With ωB97X-D3(BJ), we obtain for an intermediate in the gas-phase ligand metathesis MoOCl3 + Al(C2H5)3 → MoO(C2H5)Cl2 + Al(C2H5)2Cl (doublet, with both the old and the new bonds, off the path) a relative entropy at 298 K and 1 bar (vs. separated reactants) of -207.6 J/(mol K), a net charge of the first reactant fragment from Hirshfeld population analysis of -0.08 e and a net spin population on the first reactant fragment of 0.96.
Calculations on a Cl atom (no bond to the surface; accepting 5 H bonds from N) of reacted HCl (split into Cl (with no bond to the surface) and H (on N)) on NH2/H-terminated GaN(10-10) (one NH2 on each top-layer Ga, one H on each top-layer N) (coverage 1.01 per nm²) with r2SCAN+rVV10 (remark: other products may be lower) yield a shortest H···acceptor distance among hydrogen bonds accepted from N of 2.08 Å and a z − z(top heavy atom of the adsorbate-free surface) of 1.0 Å.
Calculations on the aqueous cleavage of the Si-O bond of Si(OH)2F-OSi(OH)3 (a cluster model of SiO2) by F⁻ (4 further explicit waters, etchant at 1 mol/L, associative path) with r2SCAN-D4/SMD//B3LYP-D4 (remark: this method missed its lab check) yield a complexation free energy at 25 °C (reactant complex minus separated reactants) of -25.3 kJ mol⁻¹, a first transition-state free energy referenced to the reactants at infinite separation (silicon–fluorine bond formation, 25 °C) of 3.8 kJ mol⁻¹, a Gibbs free energy of the intermediate (adduct) relative to the separated reactants at 25 °C of -20.2 kJ mol⁻¹, a free energy of the second transition state (Si–O bond breaking) relative to the isolated reactants at 25 °C of 34.0 kJ mol⁻¹ and a ΔG_PC relative to isolated reactants (T = 25 °C) of -10.6 kJ mol⁻¹.
With r²SCAN, we obtain for silicon-site molybdenum (Mo_Si) in zircon-type ZrSiO4 a nearest-neighbour distance d_NN of Mo (neighbour: O), charge -1 of 1.91 Å, a molybdenum displacement from the lattice site in the -1 charge state of 0.00 Å, a nearest-neighbour distance d_NN of Mo (neighbour: O), charge -3 of 1.98 Å, a molybdenum displacement from the lattice site in the -3 charge state of 0.68 Å, a nearest-neighbour distance d_NN of Mo (neighbour: O), charge -4 of 1.98 Å and a molybdenum displacement from the lattice site in the -4 charge state of 0.76 Å.
With rev-vdW-DF2//r2SCAN+rVV10, we obtain for a neutral S atom on Si's site in clean 2×1-reconstructed Si(001) with two top layers of Ge (2.36 nm² cell) (remark: r2SCAN+rVV10 missed its lab check; includes a rearrangement of the surface; may include the trapping of the dopant's carrier) a ΔE_seg (L9 → L4, sub-dimer-row site), <0 favourable of -1.27 eV.
With LAK on r2SCAN geometries, we obtain for an O atom (bonded to 2 In and 2 Zn; 2.75 Å from the defect) at an O vacancy with one H 3.4 Å away (charge -1; as H on metal; the missing O was bonded to 3 In and 1 Zn; the metals nearest to the vacant site are In at 1.7 Å, Zn at 2.0 Å, Zn at 2.2 Å, Zn at 2.7 Å and Zn at 3.0 Å) in a-InZnO (In:Zn = 1:3) (remark: such values missed their lab check; a learned potential made the glass; it may ionize in a larger cell; metals trap two of the electrons, and in HSE06 such forms are almost never as stable as charge +1; the sign means little, as η is near 1) a C_Q (e²qQ/h) of ¹⁷O of 1.76 MHz.
Calculations on the ligand transfer F* + HBr → Br* + HF, which hands Br to a top In atom (originally bonded to 3 O and 3 F) on surface-fluorinated bixbyite In2O3(111) (F coverage: 3.4 atoms/nm²) (1.78 nm² cell) with transition-state theory on HSE06-D3(BJ)//r2SCAN+rVV10 (remark: r2SCAN+rVV10 missed its lab check on barriers; a barrierless path may exist; the reagent may bind far more strongly at the surface's O) yield a base-10 logarithm of the forward rate constant in s⁻¹ at 150 °C, with the adsorbed state as the initial state of 7.0, a base-10 logarithm of the forward rate constant in s⁻¹ at 250 °C, with the adsorbed state as the initial state of 7.8 and a base-10 logarithm of the forward rate constant in s⁻¹ at 350 °C, with the adsorbed state as the initial state of 8.4.
Calculations on the recoil ejection of SiHCl from the surface of H-terminated Si(100)-(2×1) (one H per dimer atom) after addition of 2.5 HCl per nm² (kick along the outward normal to the group SiHCl as a whole, which has 2 Si-Si bonds to the surface and whose Si lies 3.12 Å below the highest atom, 1.18 nm² cell at 0 K, one trajectory after a recoil of 7.115 eV) with r2SCAN molecular dynamics yield a restoring force on SiHCl at 191.17 fs of 0.05 eV/Å.
Calculations on a single Au atom adsorbed on W(211) with transition-state theory on r2SCAN+rVV10 with PBEsol's prefactor (remark: this method missed its lab check on barriers; the program warned about an electronic state; the slab's magnetism may be an artefact) yield a jump rate per path along the easiest diffusion direction at 25 °C of 3.7e+06 s⁻¹, a jump rate per path along the easiest diffusion direction at 100 °C of 4.2e+07 s⁻¹, a jump rate per path along the easiest diffusion direction at 250 °C of 6.7e+08 s⁻¹ and a jump rate per path along the easiest diffusion direction at 400 °C of 3.1e+09 s⁻¹.
Calculations on the gas-phase dissociative electron attachment e⁻ + NbF4(OtBu) → NbF3(OtBu) + F⁻ with ωB97M-V//ωB97X-D3(BJ) (remark: not checked against measurements) yield a 0 K thermochemical threshold energy of 2.03 eV.
Calculations on the RuAl(110) slab with one Rh atom substituted at the Ru site 2.1 Å below its Al/Ru-terminated surface with RPBE on rescaled rev-vdW-DF2 geometries (remark: the same calculation in rev-vdW-DF2 missed its lab check on pure metals) yield a substitution energy of Rh for Ru relative to bulk Rh and bulk Ru of -0.95 eV and an E_segr from a like site at 4.2 Å depth to this site (negative if exothermic) of 0.02 eV.
With r²SCAN, we obtain for aluminum-site lead (Pb_Al) in cubic Ga3AlP4 in P-43m (an ordered alloy) a no. of unpaired e⁻ (charge +1) of 0.0, a no. of unpaired e⁻ (charge 0) of 1 and a no. of unpaired e⁻ (charge -1) of 0.0.